Calculated properties

## AuTlTe2 (gold thallium telluride) [I-4m2]
PBE+SOC results
remark: doubtful: it includes the strain energy of another functional's geometry
ΔEf: 0.00 eV per atom

## Sr2VGaO5 (strontium vanadium gallium oxide) [Ima2]
PBE+U results
ΔEf: -2.82 eV per atom